DFT results

Zn₃Re₄Si₅O₆N₁₀ (#160), no spin; r2SCAN; energy of formation: -1.13 eV/atom
CaSnSe₂ (#141); r2SCAN+rVV10; energy of formation: -1.37 eV/atom
Ti₂CdSb₃ (#115); r2SCAN; energy of formation: -0.28 eV/atom
ZnInAl₂AsSe₄ (#1); r2SCAN+rVV10; energy of formation: -0.81 eV/atom
SbB₃N₃Cl₃ (#4); r2SCAN+rVV10; energy of formation: -1.25 eV/atom
LiThCu₄ (#65); r2SCAN; energy of formation: -0.08 eV/atom
CaMg₃Pt₂Ga₂ (#156); r2SCAN; energy of formation: -0.71 eV/atom
Lu2Y2Zr3N8 (P41212); HSE06; energy of formation: -1.74 eV/atom
KLiSn2 (I41/acd); LDA; energy of formation: -0.26 eV/atom
Cs₂YSb₄O₁₂F (#148); r2SCAN+rVV10; energy of formation: -2.09 eV/atom
NiBe3 (Pmma); r2SCAN; energy of formation: -0.29 eV/atom
ordered Hf₀.₇₅Ti₀.₂₅C (#221); r2SCAN; energy of formation: -1.01 eV/atom
CsTb₇Ni₄Cu₁₂Si₁₄Bi₂ (#123); r2SCAN; energy of formation: -0.64 eV/atom
SrAu₄Zn₂ (#139); r2SCAN; energy of formation: -0.47 eV/atom
B4As4S7 (P-1); r2SCAN+D4; energy of formation: -0.31 eV/atom
ZnO (P63/m); HSE06; energy of formation: -1.47 eV/atom; vs measured: ZnO (zincite, P63mc): formation enthalpy -348.28 kJ/mol (298 K)
V2AlB6 (P6/mmm); r2SCAN; energy of formation: -0.51 eV/atom
Sn₄NbO₆ (#18); r2SCAN; energy of formation: -1.73 eV/atom
LaNiSi₂ (#63); revTPSS; energy of formation: -0.89 eV/atom
CaSn₃O₇ (#2); r2SCAN; energy of formation: -2.06 eV/atom
Rb₄Ni₁₁O₂₄ (#2); r2SCAN+U; energy of formation: -0.96 eV/atom
Ga₅Al₃GeO₁₄ (#12); r2SCAN; energy of formation: -2.45 eV/atom
Na₃GeTe₃ (#14); r2SCAN+rVV10; energy of formation: -0.78 eV/atom
Ca₂PaN₃ (#15); r2SCAN; energy of formation: -1.67 eV/atom